An atomically thin sheet of BiSbSe$_2$Te was studied in LDA, where its ionisation energy equals 5.9 eV.